crystal & system & functional & remark & result \\
\hline
aqueous-phase W–O bond scission in the WO3 cluster model WO2(OH)-OWO2OH by HO2⁻ without O–O cleavage in the anion & plus 3 explicit H2O, etchant conc. 1 M, route beginning with attachment of the incoming group to the metal & LC-ωPBE-D3(BJ)/SMD//B3LYP-D4 & this method missed its lab check; the vibrations don't confirm a saddle; includes the metal's uptake of water; the metal may hold too few waters; forms with a further bridge, which can be much lower, were left out & Gibbs free energy change at 25 °C from the separated reactants to transition state 1 (W-O bond-forming step) -74.3 kJ/mol \\
the aqueous cleavage of the Sb-O bond of Sb(OH)2-OSb(OH)2 (a cluster model of the native oxide of a III-V compound of Sb) by HCl & 3 further explicit waters, etchant at 1 mol/L, its parts already together, associative path & r2SCAN-D4/SMD//B3LYP-D4 & this method missed its lab check; in ωB97M-V/SMD it lies below a neighboring minimum, so is no barrier from that side & first transition-state free energy with respect to infinitely separated reactants (antimony–chlorine bond formation and hydrogen transfer, 25 °C) 0.1 kJ/mol \\